{"formula": "amorphous-phase In2O3", "case": "In atom (bonded to 6 O; 3.55 Å from the defect) at an O vacancy holding one H (charge -1; as H on metal; the missing O was bonded to 3 In; nearest metals In at 1.8 Å, In at 1.9 Å, In at 2.2 Å, In at 3.5 Å and In at 3.5 Å)", "xc": "LAK on r²SCAN geometries", "remark": "such values missed their lab check, which had only other elements; a learned potential made the glass; it may ionize in a larger cell; metals trap two of the electrons, and in HSE06 such forms are almost never as stable as charge +1", "quadrupole coupling C_Q of ¹¹⁵In [MHz]": 200}
{"formula": "Al(Me-amd)(CH3)2* dissociation into Al(Me-amd)(CH3)* and CH3* on Al/Ir-terminated IrAl(110)", "case": "Me-amd: N,N'-dimethylacetamidinate", "xc": "harmonic transition-state theory on r²SCAN+rVV10//rev-vdW-DF2", "remark": "the same calculation in rev-vdW-DF2 missed its lab check on barriers; the barrier may be too low, as DFT didn't follow the whole path", "log10 of the forward rate constant in s⁻¹ (200 °C)": 9.8, "log10 of the forward rate constant in s⁻¹ (300 °C)": 10.3, "log10 of the forward rate constant in s⁻¹ (400 °C)": 10.6, "log10 of the backward rate constant in s⁻¹ (300 °C, per site at unit coverages)": 4.6, "log10 of the reaction probability per collision from the gas (300 °C)": 0.0}
{"formula": "gaseous FeI3⁺", "case": "quintet, rearranged, cation of: iron triiodide", "xc": "ωB97X-D3(BJ)", "zero-point energy [eV]": 0.053}
{"formula": "bare W(110) surface", "case": "reaction [C5H14NSi]* + Hf(OtBu)4 → OtBu* + [C5H14NSi]Hf(OtBu)3* (Hf(OtBu)4 = tetrakis(tert-butoxo)hafnium) at a full inhibitor layer of (dimethylamino)trimethylsilane (bound by SiMe3(NMe2) → SiC5H14N* + ½ H2; 2.0 per nm²), cell footprint 1.48 nm², gas pressure set to 10 Pa", "xc": "transition-state theory on rev-vdW-DF2//r²SCAN+rVV10", "remark": "not checked against measurements; from a constrained structure, not a true saddle; with estimated vibrations", "log10 of the rate constant of the reaction from the adsorbed state in s⁻¹ (250 °C)": -18.6}
{"formula": "clean Ge(001)-2×1", "case": "reaction Sn (second layer) + Ge (top layer) → Sn (top layer) + Ge (second layer) (direct exchange between the top two layers; the two bonded atoms swap places directly, with no adatom or vacancy to help), 2.56 nm² cell", "xc": "transition-state theory on rev-vdW-DF2//r²SCAN+rVV10", "remark": "not checked against measurements; a bare dimer is flat rather than buckled in some state; a structure isn't fully relaxed; its electronic state is in doubt", "log10 of the rate constant of crossing the barrier in s⁻¹ (300 °C)": 4.8, "log10 of the rate constant of crossing the barrier in s⁻¹ (400 °C)": 6.1, "log10 of the rate constant of crossing the barrier in s⁻¹ (500 °C)": 7.0}
{"formula": "Si", "sg": "Fd-3m, No. 227", "case": "C solute atom at an Si lattice site, coherent TB on (111),, 0 charge state, referenced to the corresponding site in the bulk", "xc": "r²SCAN (VASP)", "remark": "not checked against measurements", "site energy (1.2 Å from the fault's middle, in hexagonal stacking) [eV]": 0.049, "site energy (2.0 Å from the fault's middle, in cubic stacking) [eV]": 0.001, "site energy (4.3 Å from the fault's middle, in cubic stacking) [eV]": 0.015, "site energy (5.1 Å from the fault's middle, in cubic stacking) [eV]": -0.003, "site energy (7.5 Å from the fault's middle, in cubic stacking) [eV]": 0.002}
{"formula": "Si28B6P4O75 glass (a borophosphosilicate with Si, B and P in the atomic proportions 14:3:2)", "case": "one Kr atom, TS geometry, bottleneck site of one supercell, within a ring formed by 5 Si, 2 P and 7 O atoms, centred 0.89 Å from the closest atom of the undistorted network, shortest contact Kr···O = 2.79 Å", "xc": "r²SCAN+rVV10", "remark": "the glass is a bond-switching model; bonds of the glass change; counted from a lower form of the glass", "Bader charge of Kr [e]": 0.02, "largest displacement of an atom of the glass [Å]": 2.36, "strain energy of the glass [eV]": 0.45}
{"formula": "C at the asymmetric 61.9° grain boundary (1 -5 5)/(-7 -1 1) (Σ17) in bcc Mo", "case": "lowest arrangement found, 5.64 solute atoms per nm²", "xc": "DFT-r2SCAN", "remark": "not checked against measurements; a lower structure may exist", "segregation energy from its most stable site in bulk Mo (negative if bound) (mean per solute atom) [eV]": -2.07}
{"formula": "bare TiN(100)", "case": "bis(ethylcyclopentadienyl)ruthenium adsorbed on a full inhibitor layer of trimethoxy(phenyl)silane (bound by SiPh(OMe)3 → SiC8H11O2* + CH3O*; 1.1 per nm²), 1.78 nm² cell", "xc": "transition-state theory on r²SCAN+rVV10", "remark": "not checked against measurements; with estimated vibrations", "Arrhenius activation energy of molecular desorption (250 °C) [eV]": 0.93, "log10 of the prefactor of molecular desorption in s⁻¹ (250 °C)": 18.2, "log10 of the rate constant of molecular desorption in s⁻¹ (150 °C)": 7.2, "log10 of the rate constant of molecular desorption in s⁻¹ (250 °C)": 9.3, "log10 of the rate constant of molecular desorption in s⁻¹ (350 °C)": 10.7}
{"formula": "amidine formation on Ru(0001) via Me-amd(ad) + CH3CH2OH(ad) → HMe-amd(ad) + CH3CH2O(ad)", "case": "HMe-amd: N,N'-dimethylacetamidine, Me-amd: N,N'-dimethylacetamidinate", "xc": "optB88-vdW//rev-vdW-DF2", "remark": "the same calculation in rev-vdW-DF2 missed its lab check", "activation barrier from the separately adsorbed reactants [eV]": 0.18}
{"formula": "F-substituted rutile TiO2(110) (initially bare, 3.5 O/nm² replaced, 2 F per O)", "case": "removal of one surface atom as TiF4(g), simulation cell with a 1.15 nm² cross-section parallel to the surface", "xc": "HSE06//r²SCAN+rVV10", "remark": "not checked against measurements; an upper bound; sensitive to the slab's thickness", "removal energy (at the easiest site found, with any ligands taken from the surface) [eV]": 2.92}
{"formula": "the reaction SiCl3CH3* → CH3* + SiCl3* on Si-terminated CoSi2(111)", "xc": "RPBE//rev-vdW-DF2", "remark": "a structure isn't fully relaxed", "energy of the transition state relative to the gas-phase reactant [eV]": 2.16}